DFT results

| formula | space group | method | remark | result | measured |
|---|---|---|---|---|---|
| Cr2Ga | #164 | r²SCAN+rVV10 | - | density ρ 7.17 g/cm3; formation energy ΔE_cp relative to the most competing phases 40 meV per atom; cohesion energy 3.56 eV per atom; total DOS at the Fermi energy 0.22 per eV per atom | - |
| Ag2ZnSb | #2 | r²SCAN+rVV10 | - | enthalpy of formation -0.01 eV per atom | - |
| Sr2VO4F | #15 | r2SCAN | - | enthalpy of formation -3.31 eV per atom | - |
| Mn2Fe8O5(PO4)5 | #15 | r²SCAN+U | - | modulus of elasticity in shear 61 GPa; Young's modulus E 163 GPa | - |
| Mg3SbP | #161 | r²SCAN+rVV10 | - | total magnetic moment per atom 0.00 μB/atom | - |
| Nb2V4O9 | P1 | r2SCAN | - | total magnetic moment per atom 0.00 μB/atom | - |
| Sr2ErRuO6 | #14 | r2SCAN | 4f levels left out | computed band gap E_g 1.07 eV | - |
| Sr3WTe5 | #140 | r2SCAN | - | enthalpy of formation -1.05 eV per atom | - |
| Fe2TaSi | Fm-3m | r²SCAN+rVV10 | - | volume per atom 12.3 Å³/atom | - |
| Cs5KAsI3 | #4 | r2SCAN | - | density ρ 3.74 g/cm3; formation energy ΔE_cp relative to the most competing phases 46 meV per atom; cohesion energy 2.29 eV per atom | - |
| FeMoO4 | #13 | r²SCAN+U | - | altermagnetic (AM) stabilisation energy ΔE = min(E_non-AM) − min(E_AM) -9.1 meV per magnetic atom | - |
| Ca3Cu8O11 | #59 | r²SCAN+U+rVV10 | - | computed band gap E_g 1.43 eV | - |
| Au2WSiTe5 | #1 | r²SCAN+rVV10 | - | density ρ 8.58 g/cm3; formation energy ΔE_cp relative to the most competing phases 147 meV per atom; cohesion energy 3.68 eV per atom; total DOS at the Fermi energy 0.33 per eV per atom | - |
| VO | Pm-3m | r2SCAN | - | enthalpy of formation -2.20 eV per atom | VO (face-centred cubic, Fm-3m): formation enthalpy -431.8 kJ/mol, or -2.238 eV/atom (298 K) |
| CsMoO3F | #121 | r²SCAN+rVV10 | - | density ρ 4.95 g/cm3; formation energy ΔE_cp relative to the most competing phases 9 meV per atom; cohesion energy 5.16 eV per atom | - |
| NaBiAlOsO6 | #146 | HSE06 | - | volume per atom 11.1 Å³/atom | - |
| Tb6CrBiTe | #174 | r2SCAN | 4f moments left out | total magnetic moment per atom 0.12 μB/atom | - |
| SnGe2Sb | #164 | r²SCAN+rVV10 | - | volume per atom 25.7 Å³/atom | - |
| La2V5Sb3 | #164 | r²SCAN+rVV10 | - | volume per atom 23.6 Å³/atom | - |
| Sr2Hf3S8 | #12 | r²SCAN+rVV10 | - | bulk modulus B_0 59 GPa | - |
| Ba3ScRhBi4 | #12 | r2SCAN | - | volume per atom 35.8 Å³/atom | - |
| Si3B4 | #12 | r2SCAN | - | total magnetic moment per atom 0.00 μB/atom | - |
| Mn11Pb2As6 | #164 | r2SCAN | - | bulk modulus B_0 61 GPa | - |
| Mg3RuO5 | #12 | r2SCAN | - | volume per atom 10.4 Å³/atom | - |